Computed values

With RPA@PBEsol, we obtain for tetragonal V2CoRu (P4/mmm, tetragonal) (remark: doubtful: it includes the strain energy of another functional's geometry) an energy of mixing ΔE_mix (reference states: VRu and VCo, both in space group Pm-3m) of -8.768 meV/atom.